DFT results

| Formula | Space group | Method | D(E) averaged from about 0.2 eV below to about 0.2 eV above EF [states/eV per atom] |
|---|---|---|---|
| Sr2NiCuSb2 | P-6m2 | LDA | 0.615 |